Computed values

Crystal; Case; Functional; Remark; Tungsten 4f7/2 electron binding energy below the Fermi level after calibration against a single experimental peak [eV]; W 4f7/2 chemical shift referenced to the substrate's own W 4f7/2 line [eV]
clean W(110) surface; "surface W atom (bonded to 10 W, and to N of the adsorbate; level with the adsorbate-free surface's top heavy atom) beside intact adsorbed trisilylamine, 0.88 nm⁻² coverage"; RPBE ΔSCF on r²SCAN+rVV10 geometries; "its lab check passed, but had no case like this; partly dissociated, with a bond stretched by over 18%; at best metastable, as a reacted form is lower"; 31.30; -0.09